Au5Al (#189) by DFT-PBEsol -> wavenumber of the lowest-lying optical phonon at the Brillouin zone centre (negative if imaginary) 53.18 1/cm
NaHClBr (Cm), (010) surface, 4.4 Å film by GW (G₀W₀@r2SCAN) (remark: doubtful) -> theoretical band gap Eg 9.0 eV
CdHgZnS3 (#25), neutral Cd antisite on the Zn site (site 1 of 2), 24-atom host supercell by DFT-r2SCAN -> mean radial shift ⟨Δr⟩ of the defect's first neighbours (negative if inward) 0.157 Å, largest displacement magnitude among host-lattice atoms 0.165 Å
Ba5Ga (#123) by DFT-PBEsol -> ΔEf -0.1 eV/atom
ZrWCoSi2 (#119), neutral Co vacancy defect, 25-atom host supercell by AM05 -> average DOS within approximately ±0.4 eV of the Fermi level 0.915 states/eV per atom, spin polarization P close to the Fermi level -13.47 %, net spin magnetisation per cell 5.516 μB, highest spin moment of any atom 0.936 μB
Zr8Ir3Rh3Co2 (#8) by SevenNet-l3i5 (machine-learned potential) -> bulk modulus K 149 GPa
Hf4FePt (P4/mcc), (101) surface, 4.2 Å film by vdW-DF3-opt2 -> average DOS within approximately ±0.2 eV of the Fermi level 1.245 states/eV per atom
Hf2Nb2CN2 (#44), (100) surface plane, 6.6 Å thick by DFT-r2SCAN -> ⟨dNN⟩ 2.146 Å, z_max − z_min of the slab's atomic positions 4.860 Å, shortest interatomic distance d_min 2.034 Å
Ag2InNiF8 (P2/m), neutral In-on-Ag antisite, 24-atom cell by PBEsol+DMFT -> largest paramagnetic-state d-shell local moment at long times 1.945 μB, largest instantaneous d-electron local moment 1.959 μB
V10Co (#12) by DFT-PBEsol -> wavenumber of the lowest-lying optical phonon at the Brillouin zone centre (negative if imaginary) 175.6 1/cm
ZrCd (#129), (110) surface plane, 6.5 Å thick by r2SCAN+rVV10 -> average DOS within approximately ±0.2 eV of the Fermi level 1.256 states/eV per atom
PtPdGe4 (#166), Au on the Pt site, on 1 of 4 sublattice sites by DFT-r2SCAN -> substitutional energy 1.5 eV
CaCo4As2 (P42/mnm) by DFT-PBEsol -> ΔEf -0.4 eV/atom
K2TlCl3 (#71), (001) surface plane, 13.3 Å thick by rVV10+SOC -> VBM depth below vacuum 5.1 eV
YCoAl2 (#63), (001) surface plane, 3.5 Å thick by DFT-PBEsol (remark: doubtful) -> average DOS within approximately ±0.2 eV of the Fermi level 1.062 states/eV per atom
HfSn3S7Se (#8), Sb on the S site (site 5 of 7), on 1 of 14 sublattice sites by r2SCAN+D3(BJ) -> unit cell dimension a 24.40 Å, lattice parameter b 3.689 Å, length of lattice vector c 6.595 Å, doped-site bond distance d_avg, averaged over the 3 nearest neighbours 2.821 Å, change in average atomic volume 0.774 %
W4Mo5 (#139), (110) surface plane, 13.3 Å thick by DFT-PBEsol -> average DOS within approximately ±0.2 eV of the Fermi level 0.682 states/eV per atom
cubic double perovskite Sr2AlNbO6, Re on the Nb site, on 1 of 4 sublattice sites by DFT-HSE06 -> theoretical largest spacing between adjacent energy levels near the Fermi level 1.428 eV, theoretical energy of the lowest unoccupied state relative to the highest occupied state 1.313 eV, net spin magnetisation per cell 2 μB, highest spin moment of any atom 1.601 μB
Pd2AuBi4 (R-3m), neutral Pd vacancy, 28-atom cell by DFT-r2SCAN -> average DOS within approximately ±0.4 eV of the Fermi level 0.423 states/eV per atom
Ti2WTa2C5 (R-3m), neutral Ta vacancy, 40-atom cell by DFT-r2SCAN -> mean radial shift ⟨Δr⟩ of the defect's first neighbours (negative if inward) 0.057 Å, largest displacement magnitude among host-lattice atoms 0.119 Å
Ru2RhAl3 (#123) by WC -> theoretical band gap Eg 0.0 eV
Zr4FeGa (P4/mcc) by r2SCAN+rVV10 -> average DOS within approximately ±0.4 eV of the Fermi level 1.109 states/eV per atom
Pd3AuBi2Sb6 (#148), neutral Bi vacancy defect, 48-atom host supercell by DFT-HSE06 -> average DOS within approximately ±0.4 eV of the Fermi level 0.357 states/eV per atom
In3Al2Sb5 (#119), (100) surface plane, 6.8 Å thick by r2SCAN+D3(BJ) -> VBM depth below vacuum 4.8 eV